crystal & symmetry & case & functional & remark & result \\
\hline
NbN & Fm-3m & compressive loading in the [111] direction, uniaxial stress state & r²SCAN & in r2SCAN the structure is unstable, or nearly so, even before it's strained & length of the most stretched Nb–N bond at 0% compressive strain 2.206 Å; length of the most stretched Nb–N bond at 0.8% compressive strain 2.205 Å; length of the most stretched Nb–N bond at 2% compressive strain 2.203 Å; length of the most stretched Nb–N bond at 4% compressive strain 2.200 Å; length of the most stretched Nb–N bond at 6% compressive strain 2.197 Å; length of the most stretched Nb–N bond at 8% compressive strain 2.196 Å \\
an O vacancy near the interface of SiO2 on the polar faces of 4H-SiC & - & 5.6 Å into the amorphous SiO2 from interface 2, the C face, (000-1), of 4H-SiC against SiO2, total charge 0, reaction: Si-Si + H2 → Si-H + H-Si & r²SCAN & one path at one site in one model; not checked against measurements & energy barrier from the initial state to the transition state 2.44 eV; reverse barrier 2.88 eV; reaction energy, ΔE -0.44 eV \\
(100)-oriented LiF surface & - & ligand transfer F* + CH3OH → OCH3* + HF, which hands OCH3 to a top Li atom (originally bonded to 5 F), in-plane supercell area: 1.18 nm2 & HSE06-D3(BJ)//r²SCAN+rVV10 & r2SCAN+rVV10 missed its lab check on barriers; a higher saddle may lie on the way; a lower path may exist; the saddle may be that of another motion & intrinsic barrier from the adsorbed state 1.78 eV; energy of the transition state relative to the isolated reactants 1.32 eV; ETS − E_products(ads) 0.86 eV \\
As dangling bond (backed by one Al, one Ga and one In) with added S near the interface of Al2O3 on As-terminated In0.5Ga0.5As(001) & - & In0.5Ga0.5As side of interface 2 with Al2O3 (lower In0.5Ga0.5As(001) face, As-terminated), distance 0.8 Å & HSE & one site in one model; the defect moves or rebonds away from this site; the site was built around H, so may be tight; a lower structure may be missing; the passivant also bonds to other atoms; not checked against measurements & E_bind of S (isolated-atom reference, positive = stable against loss of the atom), same charge +1 with and without the atom 2.74 eV; binding energy (BE) relative to gas-phase atomic S (EF − E_VBM = 0 in In0.5Ga0.5As, positive means bound) 2.83 eV \\
amorphous In-Ga-Zn oxide (In:Ga:Zn = 1:2:1) & - & Ga atom (bonded to 4 O; 3.28 Å from the defect) at interstitial H (charge +1; as a hydroxyl; nearest metals Ga at 2.3 Å, Ga at 2.4 Å, In at 2.8 Å, Ga at 2.9 Å and In at 3.0 Å) & r²SCAN & such values missed their lab check; a learned potential made the glass; includes a lasting rearrangement of the glass & ⁷¹Ga NMR quadrupolar coupling parameter C_Q 25.3 MHz; EFG tensor asymmetry 0.39 \\
InP & F-43m & P-site Si at a perfect (undissociated) screw dislocation, Burgers vector 1/2⟨110⟩, line along ⟨110⟩, core structure: glide set, reconstructed with a double period, one defect per 16.7 Å of line & r²SCAN & not checked against measurements & ε(+1/-1) − E_VBM,bulk at the core 0.54 eV; (0/-1) transition level above the bulk valence band maximum for the defect in bulk material 0.08 eV \\
CO adsorbate on a clean IrO2(110) substrate & - & associative (non-dissociative) adsorption at 0.83 nm⁻² & r²SCAN+rVV10 & the thin slab distorts & minimum C-Ir distance between adsorbate C and surface Ir 1.85 Å; largest C-O bond length change, adsorbed minus free molecule 0.012 Å \\
•N≡Ga3 dangling bond with an added H, near the interface of HfO2 on GaN(0001) & - & HfO2/GaN interface 2, nitrogen-polar (000-1) orientation of the GaN, 1.2 Å into the GaN & r²SCAN & one site in one model; a lower structure may be missing; not checked against measurements & hydrogen binding energy relative to the interstitial 5.1 Å inside GaN, with the Fermi level at the valence band maximum of GaN (positive if bound) 1.61 eV; binding energy (bound if positive) versus interstitial H at a depth of 5.1 Å in GaN, Fermi energy at mid-gap of GaN 1.82 eV; energy gained by moving H from an interstitial site 5.1 Å into GaN to the bound site, EF at the conduction-band edge of GaN 1.82 eV \\
non-crystalline Y2O3 & - & one N2 molecule, at one cell's bottleneck, in a ring of 4 Y and 4 O atoms, centred 1.6 Å from the nearest atom of the undisturbed glass, closest contact N to O 2.19 Å, at the transition state & r²SCAN+rVV10 & a learned potential made the glass; bonds of the glass change; the gas is partly an ion, which semilocal DFT favours; a lower path may be missing & net charge of the molecule from Bader analysis -0.34 e; separation of the bonded atoms in the molecule 1.140 Å; greatest distance moved by any atom of the glass 0.95 Å; E_strain (glass) 1.29 eV \\
α-cristobalite SiO2(101) surface with 4.9 single silanol groups per nm² & - & band of the bend of OH bonded to Si (mixed with the Si-O stretch of OH bonded to Si; the lower in wavenumber of 2 such; 3 modes per cell) at the reacting site after the step O-H* + Hf(OiPr)4 → O-Hf(OiPr)3* + iPrOH, slab model with a cell area of 1.6 nm² & r²SCAN+rVV10 & such values missed their lab check in r2SCAN+rVV10; the product may have lower forms & intensity-weighted average harmonic wavenumber 882 cm^-1 \\
AlHF2/Ni2Al3(10-11) (Al-terminated) & - & - & rev-vdW-DF2 & - & shortest adsorbate-surface Al-Al bond length 2.54 Å; nearest surface Al distance from adsorbate F 1.88 Å; intra-adsorbate Al–F bond length 1.87 Å; intra-adsorbate Al–H bond length 1.59 Å \\
amorphous InGaZnO_x (In/Ga/Zn molar ratio 1/1/4) & - & O atom (bonded to 1 In, 1 Ga and 2 Zn; to 1 Ga and 3 Zn without the defect; 2.77 Å from the defect) at interstitial H (charge -1; as H on metal; nearest metals Zn at 1.6 Å, Zn at 1.7 Å, Ga at 3.0 Å, Ga at 3.1 Å and Zn at 3.6 Å) & r²SCAN & such values missed their lab check; a learned potential made the glass; usually not the lowest form at this charge & nuclear quadrupole coupling constant C_Q of ¹⁷O -3.24 MHz; EFG tensor asymmetry 0.73 \\
TS2 of aqueous HF etching of the Ga-O bond in Ga(OH)2(H2O)-OSi(OH)3, a cluster model of a Ga silicate & - & 3 further explicit waters, etchant at 1 mol/L, a path on which the metal first binds the new group; at this point: H transfer & B3LYP-D4/C-PCM & - & Ga–O distance to the leaving group 1.942 Å; absolute value of the imaginary frequency 529 cm^-1 \\
Ba_Al at the 180° (11-20) domain wall in wurtzite AlN & - & inversion domain boundary of armchair type, q = -1, areal defect density 1/(107 Å²) & r²SCAN+rVV10 & not checked against measurements; uncorrected for its images' field, which can attract the wall & absolute energy difference between the two domains 0.000 eV \\
tetragonal ZrO2 (P42/nmc) whose O sites are 1.56% vacant, uncompensated & - & clamping: polar-phase (111) plane at +2% biaxial strain, orientation: lowest in energy for this phase, cell: Zr32O63 & r²SCAN+rVV10 & - & mean biaxial stress (tension positive) 4.4 GPa \\
InGaZnO4 & P2/m & Hf-on-In substitution neighboring a missing Ga atom, cations ordered, In site with 6 O at a mean 2.19 Å, net moment 0 μB at charge +2 and 1 μB at charge +1, taken in its metastable configuration at charge +2 and at charge +1 & HSE06 + one-dimensional multiphonon theory & the same atoms are lower as another defect; the spin is unsure; may be a broken-symmetry spin state; the carrier's state changes on the way, so the curve is extrapolated; the carrier changes its orbital on the way; from an extrapolated curve; other routes probably dominate; depends on where the coupling is taken; such values missed their lab check badly, and real capture can be far faster & direct NMP electron capture cross section, 300 K, charge state +2 1.6e-18 cm²; direct NMP electron capture cross section, 150 K, charge state +2 1.9e-19 cm²; direct NMP electron capture cross section, 450 K, charge state +2 6.1e-18 cm²; Cn (300 K, direct multiphonon capture, defect charge q = +2 before capture) 3.7e-11 cm³/s; apparent activation energy for thermally activated electron capture, from σn(T) near 300 K, capture at charge +2 0.09 eV \\